First-principles data

| Compound | System | Method | Remark | Result |
|---|---|---|---|---|
| amorphous InGaZnO_x (In/Ga/Zn molar ratio 5/1/6) | O atom (bonded to 1 In, 1 Ga and 2 Zn; 2.99 Å from the defect) at an O vacancy (charge +2; the missing O was bonded to 1 In, 1 Ga and 2 Zn; nearest metals Zn at 1.9 Å, Zn at 2.2 Å, Ga at 2.4 Å, In at 2.6 Å and Zn at 3.1 Å) | LAK on r2SCAN geometries | such values missed their lab check; a learned potential made the glass | C_Q (e²qQ/h) of ¹⁷O -1.81 MHz |
| amorphous ternary oxide containing gallium and zinc in a mole ratio of 2 to 1 | O atom (bonded to 2 Ga and 2 Zn at 1.96 to 2.09 Å), pristine, quenched model 4 | LAK on r2SCAN geometries | such values missed their lab check; a learned potential made the glass | C_Q (e²qQ/h) of ¹⁷O 1.85 MHz |
| amorphous In-Zn oxide (In:Zn = 5:1) | O atom (of a hydroxyl; neighbours In at 2.14 Å (which has 4 O), In at 2.20 Å (5 O), In at 2.58 Å (6 O); H at 1.002 Å; 1.0 Å from the defect) at an O vacancy holding two H (charge +2; as one H on metal and a hydroxyl; the missing O was bonded to 3 In; nearest metals In at 1.9 Å, In at 2.2 Å, In at 2.7 Å, In at 3.1 Å and In at 3.3 Å) | LAK on r2SCAN geometries | such values missed their lab check; a learned potential made the glass | C_Q (e²qQ/h) of ¹⁷O -4.05 MHz; EFG tensor asymmetry 0.49 |
| amorphous InGaZnO_x (In/Ga/Zn molar ratio 1/4/1) | O atom (bonded to 2 Ga; to 1 In and 2 Ga without the defect; 3.87 Å from the defect) at interstitial H (charge -1; as a hydroxyl; nearest metals Ga at 2.3 Å, Zn at 2.6 Å, Ga at 2.6 Å, In at 2.8 Å and Zn at 2.9 Å) | HSE06 on r2SCAN geometries | such values missed their lab check; a learned potential made the glass; metals trap two of the electrons, and in HSE06 such forms are almost never as stable as charge +1; includes a lasting rearrangement of the glass | C_Q (e²qQ/h) of ¹⁷O 5.50 MHz |
| amorphous ternary oxide containing indium and gallium in a mole ratio of 3 to 1 | O atom (bonded to 3 In and 1 Ga; 3.50 Å from the defect) at an O vacancy (charge 0; the missing O was bonded to 3 In; nearest metals In at 1.6 Å, In at 1.8 Å, In at 2.3 Å, Ga at 3.6 Å and In at 3.8 Å) | LAK on r2SCAN geometries | such values missed their lab check; a learned potential made the glass | C_Q (e²qQ/h) of ¹⁷O 2.83 MHz |
| amorphous ternary oxide containing indium and zinc in a mole ratio of 2 to 1 | O atom (bonded to 4 In; 3.70 Å from the defect) at an O vacancy holding one H (charge +1; as H on metal; the missing O was bonded to 3 In and 1 Zn; nearest metals In at 2.3 Å, In at 2.4 Å, In at 2.4 Å, Zn at 2.7 Å and In at 2.9 Å) | DFT-r2SCAN | such values missed their lab check; a learned potential made the glass; the structure isn't a minimum in HSE06; includes a lasting rearrangement of the glass | C_Q (e²qQ/h) of ¹⁷O 1.93 MHz; EFG tensor asymmetry 0.46 |
| amorphous In-Ga-Zn oxide (In:Ga:Zn = 1:3:2) | O atom (bonded to 1 In, 2 Ga and 1 Zn; 2.63 Å from the defect) at an O vacancy (charge 0; the missing O was bonded to 1 In, 1 Ga and 2 Zn; nearest metals In at 1.5 Å, Zn at 1.8 Å, Ga at 2.0 Å, Zn at 2.5 Å and Ga at 3.6 Å) | HSE06 on r2SCAN geometries | such values missed their lab check; a learned potential made the glass | C_Q (e²qQ/h) of ¹⁷O -2.85 MHz |
| amorphous InGaZnO_x (In/Ga/Zn molar ratio 2/1/3) | O atom (bonded to 1 In, 1 Ga and 2 Zn; 3.02 Å from the defect) at an O vacancy (charge +2; the missing O was bonded to 2 In and 1 Zn; nearest metals In at 2.3 Å, In at 2.5 Å, Zn at 2.8 Å, Ga at 2.9 Å and Ga at 3.0 Å) | DFT-r2SCAN | such values missed their lab check; a learned potential made the glass | C_Q (e²qQ/h) of ¹⁷O 1.68 MHz; EFG tensor asymmetry 0.77 |
| amorphous In-Ga-Zn oxide (In:Ga:Zn = 3:1:1) | O atom (bonded to 3 In; 3.73 Å from the defect) at interstitial H (charge +1; as a hydroxyl; nearest metals In at 2.6 Å, Ga at 2.7 Å, In at 2.7 Å, In at 2.9 Å and In at 3.0 Å) | LAK on r2SCAN geometries | such values missed their lab check; a learned potential made the glass | C_Q (e²qQ/h) of ¹⁷O -3.46 MHz |
| a-Ga2O3 | O atom (bonded to 3 Ga; 3.46 Å from the defect) at an O vacancy holding one H (charge -1; as H on metal; the missing O was bonded to 3 Ga; nearest metals Ga at 1.4 Å, Ga at 1.5 Å, Ga at 2.6 Å, Ga at 2.8 Å and Ga at 3.4 Å) | DFT-r2SCAN | such values missed their lab check; a learned potential made the glass; the structure isn't a minimum in HSE06; metals trap two of the electrons | C_Q (e²qQ/h) of ¹⁷O 6.46 MHz; EFG tensor asymmetry 0.26 |
| amorphous ternary oxide containing gallium and zinc in a mole ratio of 1 to 2 | O atom (neighbours Zn at 1.89 Å (which has 3 O), Zn at 1.95 Å (5 O), Zn at 1.98 Å (5 O); 3.06 Å from the defect) at interstitial H (charge -1; as H on metal; nearest metals Zn at 1.6 Å, Zn at 1.6 Å, Ga at 3.0 Å, Zn at 3.5 Å and Zn at 3.6 Å) | HSE06 on r2SCAN geometries | such values missed their lab check; a learned potential made the glass; usually not the lowest form at this charge; includes a lasting rearrangement of the glass | C_Q (e²qQ/h) of ¹⁷O 3.11 MHz; EFG tensor asymmetry 0.42 |
| amorphous InGaZnO_x (In/Ga/Zn molar ratio 3/2/1) | O atom (bonded to 2 In, 1 Ga and 1 Zn; to 1 In, 1 Ga and 1 Zn without the defect; 2.49 Å from the defect) at interstitial H (charge -1; as H on metal; nearest metals In at 1.8 Å, Ga at 2.4 Å, Ga at 2.9 Å, In at 2.9 Å and Zn at 3.0 Å) | DFT-r2SCAN | such values missed their lab check; a learned potential made the glass; usually not the lowest form at this charge | C_Q (e²qQ/h) of ¹⁷O -4.54 MHz; EFG tensor asymmetry 0.88 |